First-principles data

[HSE06 + SOC] MgMoN2 [P63/mmc], holes: Seebeck coefficient at 900 K and a carrier concentration of 1e+18 cm⁻³ = 540 uV/K, Seebeck coefficient at 900 K and a carrier concentration of 1e+19 cm⁻³ = 347 uV/K, Seebeck coefficient at 900 K and a carrier concentration of 1e+20 cm⁻³ = 163 uV/K
[DFT (r2SCAN)] NiCr₂Se₄ [C2/m, monoclinic]: hull distance = 4 meV per atom, atomisation energy per atom = 3.80 eV atom⁻¹, calculated density = 6.04 g/cc
[DFT (r2SCAN)] STAS (Sr₃Al₃TaSi₂O₁₄), evaluated at temperature T = 600 K: lattice contribution to the thermal conductivity = 1.7 W/mK, lattice thermal conductivity κ_pure of isotopically pure material = 1.7 W/mK, lattice thermal conductivity at a crystallite size of 100 nm = 1.6 W/mK, lattice component of thermal diffusivity = 0.60 mm²/s, ρc_v = 2.89 MJ/(m³ K), heat-capacity-weighted anharmonic phonon linewidth as a percentage of frequency = 4.5
[DFT (r2SCAN)] scheelite-type samarium(III) arsenate, evaluated at temperature T = 300 K: frequency ω at which the normalized cumulative κL reaches 50% = 67 cm⁻¹, frequency ω at which the normalized cumulative κL reaches 90% = 192 cm⁻¹
[DFT (r2SCAN)] La₃Ni₂B₂N₃ [I4/mmm, tetragonal]: nearest-neighbour bond length d(B–N) = 1.45 Å, nearest-neighbour bond length d(Ni–B) = 2.12 Å, nearest-neighbour bond length d(La–N) = 2.54 Å
[r2SCAN and HSE06] K₃NaRu₂O₈ [C2/c, monoclinic]: clamped-ion dielectric permittivity ε(∞) = 2.88, refractive index = 1.70, birefringence = 0.023, sub-bandgap reflectance = 0.067, electronic polarisability = 21.2 Å³ per formula unit, highest polar longitudinal optical phonon frequency = 881 cm⁻¹
[HSE06 + SOC] CdSiAsP [Cc, monoclinic], conduction-band electrons: Seebeck coefficient at 300 K and a carrier concentration of 1e+18 cm⁻³ = -364 uV/K, Seebeck coefficient at 300 K and a carrier concentration of 1e+19 cm⁻³ = -178 uV/K, Seebeck coefficient at 300 K and a carrier concentration of 1e+20 cm⁻³ = -60 uV/K, Seebeck coefficient at 300 K and a carrier concentration of 1e+21 cm⁻³ = -42 uV/K
[r2SCAN + SOC] A-type Pr2O3 [P-3m1], electrons: peak τ-scaled power factor σS²/τ at 300 K = 7.0 ×10¹⁰ W/(m K² s), peak τ-scaled power factor σS²/τ at 600 K = 23 ×10¹⁰ W/(m K² s), peak τ-scaled power factor σS²/τ at 900 K = 44 ×10¹⁰ W/(m K² s)